* first transition state in the aqueous cleavage of the Si-C bond of Si(OH)3-C(SiH3)3 (a cluster model of SiC or SiCO) by OH⁻, 3 further explicit waters, etchant at 1 mol/L, associative path; at this point: Si-O forms: B3LYP-D4/C-PCM Si–C(leaving group) distance 1.903 Å, magnitude of the imaginary frequency ν‡ 181 1/cm, Si-O distance (forming bond) 2.352 Å, ∠(incoming group···central atom–leaving group) 180 °
* Ru(0001), with a full layer of H in fcc hollows, N atom (bonded to 2 H and N) of intact adsorbed N2H4, coverage 0.99 per nm²: r2SCAN ΔSCF on r2SCAN+rVV10 geometries EB(N 1s) (EF = 0, calibrated to one experimental line) 399.78 eV
* NiAl in Pm-3m, free-standing 1.29 nm thick (100) film, 9 atomic layers, both faces Al-terminated, with 6.1 O atoms/nm² adsorbed in an ordered layer on the top face, 300 K, current along [010]: r²SCAN (remark: not checked against measurements) Sharvin conductance per unit width with EF shifted by -0.2 eV 13.4 G₀/nm, Sharvin conductance per unit width with EF shifted by -0.1 eV 13.9 G₀/nm, Sharvin conductance per unit width with EF shifted by +0.1 eV 13.9 G₀/nm, Sharvin conductance per unit width with EF shifted by +0.2 eV 14.2 G₀/nm
* gaseous RhO, name: rhodium monoxide: binary-encounter-Bethe (BEB) theory on Hartree-Fock orbitals with an ωB97M-V threshold (remark: not checked against measurements; Hartree-Fock's electronic state may differ from DFT's) maximum of the total ionization cross section σ_ion(E) for electron collisions 7.37 Å², electron energy at the peak of the ionisation cross section 83 eV
* amorphous GeS2, one He atom, at one cell's bottleneck, centred 2.25 Å from the nearest atom of the undisturbed glass, closest contact He to S 2.66 Å: rev-vdW-DF2 on r2SCAN+rVV10 geometries (remark: not checked against measurements; a learned potential made the glass) permeation activation energy EP (maximum along the most favorable pathway through the glass, measured from the free gas) 0.34 eV, diffusion barrier (highest point on the lowest-barrier path through the glass, relative to the lowest-energy site) 0.39 eV
* wurtzite cadmium monosulfide, tin replacing sulfur: r2SCAN+rVV10 (remark: this charge state isn't settled) Bader charge on Sn for defect charge state q = +4 1.07 e, Bader charge on Sn for defect charge state q = +2 0.87 e, Bader charge on Sn for defect charge state q = +1 0.00 e, Bader charge on Sn for defect charge state q = 0 -0.14 e, Bader charge on Sn for defect charge state q = -1 -0.26 e
* Ir(111), with a quarter layer of O in fcc hollows (2×2), C atom (bonded to 3 H and N; one of 3 alike) of intact adsorbed NMe3, coverage 0.98 per nm²: r2SCAN ΔSCF on r2SCAN+rVV10 geometries (remark: not checked against measurements) core-level C 1s binding-energy shift (relative to C bonded to 3 H and N in gaseous NMe3, after adding the adsorbate-free surface's work function) -0.51 eV, initial-state part of the C 1s shift (relative to C bonded to 3 H and N in gaseous NMe3, after adding the adsorbate-free surface's work function) 1.68 eV, final-state (screening) part of the C 1s shift (relative to C bonded to 3 H and N in gaseous NMe3, after adding the adsorbate-free surface's work function) -2.19 eV
* zinc monoxide (ZnO), zinc vacancy next to copper replacing zinc, charge +1, spin 2, about C1 symmetry, nucleus: O with 3 Zn at 1.90 to 1.91 Å, 3.77 Å from the atom with the most spin: r2SCAN on HSE06 geometries (remark: the ground state is unsure; sensitive to the k-mesh) ¹⁷O quadrupole coupling constant 0.56 MHz, site spin magnetisation (Voronoi-cell integration) 0.174 electrons
* antipolar orthorhombic (Pbca) Hf0.5Zr0.5O2 with Gd on 6.25% of the cation sites and compensating vacancies on 1.56% of the O sites, clamped to the polar phase's (001) plane at +3% biaxial strain, in its own lowest orientation, one quasi-random Hf15Zr15Gd2O63 cell: r2SCAN+rVV10 cell volume divided by the number of cation sites 34.72 Å^3, (σxx + σyy)/2 with z along the plane normal, tensile positive 10.2 GPa
* amorphous Ga-Zn mixed oxide with a molar Ga-to-Zn ratio of 5:1, Ga atom (with a share of the trapped electrons; neighbours O at 1.91, 1.96 and 1.99 Å; nearest metal Ga at 2.80 Å; 1.75 Å from the defect) at an O vacancy (charge 0; the missing O was bonded to 2 Ga and 2 Zn; nearest metals Ga at 1.5 Å, Ga at 1.7 Å, Zn at 2.5 Å, Zn at 2.6 Å and Ga at 3.3 Å): HSE06 ΔSCF on r2SCAN geometries (remark: not checked against measurements; a learned potential made the glass) Ga 2p BE shift vs. mean Ga BE of the defect-free film 0.06 eV
* germanium (Ge) in No. 227, in shear on (111) along [1-10], other stresses relaxed: r²SCAN Ge–Ge distance for the most elongated Ge–Ge neighbor pair under 0% shear strain 2.460 Å, Ge–Ge distance for the most elongated Ge–Ge neighbor pair under 1.4% shear strain 2.460 Å, Ge–Ge distance for the most elongated Ge–Ge neighbor pair under 3.5% shear strain 2.462 Å, Ge–Ge distance for the most elongated Ge–Ge neighbor pair under 7% shear strain 2.466 Å, Ge–Ge distance for the most elongated Ge–Ge neighbor pair under 10.5% shear strain 2.474 Å, Ge–Ge distance for the most elongated Ge–Ge neighbor pair under 14% shear strain 2.484 Å
* amorphous Al2O3 with 7.2 OH per nm², reaction O-H* + MoO2Cl2 → O-MoO2Cl* + HCl at a full inhibitor layer of HCOOH (bound by HCOOH + OH* → CHO2* + H2O; 4.5 per nm²), less one molecule per cell,, 1.11 nm² cell: ωB97M-V//r2SCAN+rVV10 (remark: not checked against measurements; one patch of a glass that a learned potential made; the slab has a lower form) reaction energy to the adsorbed products, relative to the separated reactants -0.17 eV, overall reaction energy, separated reactants to separated products 0.35 eV
* YAu2 in No. 139, (111) top surface, current in that plane and perpendicular to [1-10], single crystal with fully diffuse surfaces: r2SCAN + a Boltzmann size-effect model (remark: not checked against measurements; its bulk resistivity comes from a calculation that missed its lab check) electrical resistivity as a 5 nm thin film at 295 K 20.9 μΩ cm, electrical resistivity as a 10 nm thin film at 295 K 15.4 μΩ cm, electrical resistivity as a 20 nm thin film at 295 K 12.3 μΩ cm
* hexagonal lanthanum sesquioxide, fluorine replacing oxygen, in its lowest form at each charge: HSE (remark: not checked against measurements) ΔV_rel (q = -1, EF = EV) 7.7 Å^3, relaxation volume in charge state -1 with the Fermi level at the conduction band minimum 6.9 Å^3
* boron nitride (BN) in No. 216, sulfur replacing nitrogen, charge +1, no free-carrier scattering, 1e20 defects/cm³: HSE06 (partly with r2SCAN force constants) + T-matrix and Boltzmann transport (remark: the same calculation in r2SCAN missed its lab check on dopants that give free carriers) lattice thermal conductivity κL at 300 K in the mass-only approximation for defect scattering 582 W/m-K
* amorphous In-Ga-Zn oxide (In:Ga:Zn = 1:3:6), O atom (bonded to 1 Ga and 2 Zn; 3.61 Å from the defect) at interstitial H (charge +1; as a hydroxyl; nearest metals Zn at 2.4 Å, Zn at 2.5 Å, Zn at 2.5 Å, Zn at 2.6 Å and Ga at 2.8 Å): HSE06 on r2SCAN geometries (remark: such values missed their lab check; a learned potential made the glass) NQCC C_Q for ¹⁷O -4.63 MHz